Calculated properties

crystal, symmetry, theory, volume [Å^3/atom]
Br2Rb4S, "I41/amd, no. 141", r2SCAN+rVV10, 39.5